First-principles data

When tetraisopropoxohafnium adsorbed on β-Si3N4(0001) surface with OH and NH densities of 6.0 and 6.0 nm⁻², respectively (surface cell area 1.50 nm², p = 10 Pa) is calculated with transition-state theory on r²SCAN+rVV10 (remark: not checked against measurements; the slab has a lower form), the lg θeq for molecular adsorption at 250 °C, with no reactions considered is -1.9.
When bis(tert-butylimido)bis(dimethylamido)molybdenum adsorbed on a full inhibitor layer of pyridine (bound by pyridine → C5H4N* + ½ H2; 4.7 per nm²) on W(110) (clean surface) (surface cell area 1.48 nm², p = 10 Pa) is calculated with transition-state theory on optB88-vdW//r²SCAN+rVV10 (remark: not checked against measurements; with estimated vibrations), the lg θeq for molecular adsorption at 250 °C, with no reactions considered is -7.4.
When MoOF4 adsorbed on a full inhibitor layer of acetic acid (bound by AcOH + OH* → C2H3O2* + H2O; 5.4 per nm²), less one molecule per cell, on OH-terminated amorphous Al2O3 (7.2 OH nm⁻²) (surface cell area 1.11 nm², p = 10 Pa) is calculated with transition-state theory on optB88-vdW//r²SCAN+rVV10 (remark: not checked against measurements; a better pose may have been missed; one patch of a glass that a learned potential made; the reference layer relaxed to a lower form; the slab has a lower form; with estimated vibrations), the lg θeq for molecular adsorption at 400 °C, with no reactions considered is -6.4.
When MoO2Cl2 adsorbed on a full inhibitor layer of CF3COOH (bound by CF3COOH + OH* → C2O2F3* + H2O; 3.4 per nm²), less one molecule per cell, on amorphous SiO2 with 4.1 OH per nm² (1.45 nm² cell, gas at 10 Pa) is calculated with transition-state theory on r²SCAN+rVV10 (remark: not checked against measurements; one patch of a glass that a learned potential made; the slab has a lower form; with estimated vibrations), the lg θeq for molecular adsorption at 400 °C, with no reactions considered is -7.9.
We ran transition-state theory on HSE06-D3(BJ)//r²SCAN+rVV10 on tetrakis(dimethylamido)hafnium adsorbed on a full inhibitor layer of butanethiol (bound by BuSH + OH* → C4H9S* + H2O; 5.2 per nm²) on OH-terminated amorphous InGaZnO4 (6.9 OH nm⁻²) (surface cell area 1.16 nm², p = 10 Pa) (remark: not checked against measurements; one patch of a glass that a learned potential made; the slab has a lower form; with estimated vibrations) and found that its lg θeq for molecular adsorption at 250 °C, with no reactions considered is -9.0.
We ran transition-state theory on HSE06-D3(BJ)//r²SCAN+rVV10 on PCl3 adsorbed on Ge(100)-(2×1), with one H on each dimer atom (1.28 nm² cell, gas at 10 Pa) (remark: not checked against measurements) and found that its lg θeq for molecular adsorption at 250 °C, with no reactions considered is -8.4.
When MoO2Cl2 adsorbed on a full inhibitor layer of hexafluoroacetylacetone (enol) (bound by Hhfac → C5HO2F6* + ½ H2; 2.6 per nm²) on bare Mo(110) (1.54 nm² cell, gas at 10 Pa) is calculated with transition-state theory on optB88-vdW//r²SCAN+rVV10 (remark: not checked against measurements; it binds more strongly between the inhibitors; with estimated vibrations), the lg θeq for molecular adsorption at 400 °C, with no reactions considered is -10.0.
When MoO2Br2 adsorbed on hydroxylated monoclinic ZrO2(-111), with 4.5 bridging OH per nm² (1.33 nm² cell, gas at 10 Pa) is calculated with transition-state theory on r²SCAN+rVV10 (remark: not checked against measurements; includes a rearrangement of the surface; the adsorbed molecule has a nearly broken bond), the lg θeq for molecular adsorption at 250 °C, with no reactions considered is 0.0.
We ran transition-state theory on rev-vdW-DF2//r²SCAN+rVV10 on tricarbonyl(trimethylenemethane)ruthenium adsorbed on a full inhibitor layer of acetylacetone (enol) (bound by Hacac → C5H7O2* + ½ H2; 2.5 per nm²) on bare Ru(0001) (1.57 nm² cell, gas at 10 Pa) (remark: not checked against measurements; with estimated vibrations) and found that its lg θeq for molecular adsorption at 250 °C, with no reactions considered is -9.9.
When MoOF4 adsorbed on a full inhibitor layer of aniline (bound by aniline → C6H6N* + ½ H2; 4.5 per nm²) on TiN (100), bare (surface cell area 1.78 nm², p = 10 Pa) is calculated with transition-state theory on r²SCAN+rVV10 (remark: not checked against measurements; the adsorbed precursor is ionized, so this holds only at about one per cell; with estimated vibrations), the lg θeq for molecular adsorption at 400 °C, with no reactions considered is -6.2.
We ran transition-state theory on HSE06-D3(BJ)//r²SCAN+rVV10 on tetrakis(dimethylamido)hafnium adsorbed on a full inhibitor layer of 3-hexyne (bound by hexyne + H* → C6H11*; 2.8 per nm²), less one molecule per cell, on Cu2O(100) with 5.6 bridging OH per nm² (a model of copper's native oxide) (1.43 nm² cell, gas at 10 Pa) (remark: not checked against measurements; with estimated vibrations) and found that its lg θeq for molecular adsorption at 250 °C, with no reactions considered is -7.5.
We ran transition-state theory on r²SCAN+rVV10 on tricarbonyl(trimethylenemethane)ruthenium adsorbed on a full inhibitor layer of ethanethiol (bound by EtSH → C2H5S* + ½ H2; 6.1 per nm²) on Cu(111) (clean surface) (surface cell area 1.48 nm², p = 10 Pa) (remark: not checked against measurements; with estimated vibrations) and found that its lg θeq for molecular adsorption at 250 °C, with no reactions considered is -11.3.
We ran transition-state theory on optB88-vdW//r²SCAN+rVV10 on aniline adsorbed on OH-terminated amorphous HfO2 (6.7 OH nm⁻²) (surface cell area 1.19 nm², p = 10 Pa) (remark: not checked against measurements; one patch of a glass that a learned potential made) and found that its lg θeq for molecular adsorption at 250 °C, with no reactions considered is -1.4.
We ran transition-state theory on optB88-vdW//r²SCAN+rVV10 on tetrakis(dimethylamido)hafnium adsorbed on a full inhibitor layer of acetic acid (bound by AcOH → C2H3O2* + H*; 3.2 per nm²) on bare C54-phase TiSi2(001) (surface cell area 1.57 nm², p = 10 Pa) (remark: not checked against measurements; the slab has a lower form; with estimated vibrations) and found that its lg θeq for molecular adsorption at 250 °C, with no reactions considered is -5.2.
When MoO2Cl2 adsorbed on a full inhibitor layer of trimethoxy(propyl)silane (bound by Si(nPr)(OMe)3 + H* → SiC5H13O2* + CH4O; 2.0 per nm²) on OH-terminated amorphous TiO2 (4.1 OH nm⁻²) (surface cell area 1.46 nm², p = 10 Pa) is calculated with transition-state theory on HSE06-D3(BJ)//r²SCAN+rVV10 (remark: not checked against measurements; one patch of a glass that a learned potential made; with estimated vibrations), the lg θeq for molecular adsorption at 400 °C, with no reactions considered is -1.9.
We ran transition-state theory on HSE06-D3(BJ)//r²SCAN+rVV10 on MoCl5 adsorbed on a full inhibitor layer of acetylacetone (enol) (bound by Hacac + OH* → C5H7O2* + H2O; 3.1 per nm²) on OH-terminated amorphous Ta2O5 (4.7 OH nm⁻²) (surface cell area 1.27 nm², p = 10 Pa) (remark: not checked against measurements; one patch of a glass that a learned potential made; the slab has a lower form; with estimated vibrations) and found that its lg θeq for molecular adsorption at 400 °C, with no reactions considered is -5.7.